Calculated properties

Crystal & Symmetry & System & Method & Density of states within about 0.4 eV of the Fermi energy [states/eV per atom] \\
\hline
In6N5P & P3m1 & - & DFT (PBEsol) & 0.065 \\
Hf2TaC3 & No. 164 & neutral carbon-site vacancy (next to 3 Hf and 3 Ta), calculated in a cell of 24 atoms & DFT (PBEsol) & 0.243 \\
Cu3Al & No. 123 & neutral antisite copper on the aluminum sublattice, calculated in a cell of 32 atoms & DFT (PBE) & 0.316 \\
HfNbAlC & No. 164 & scandium-on-hafnium substitution, dopant: Sc, 25% & DFT (PBE) & 0.408 \\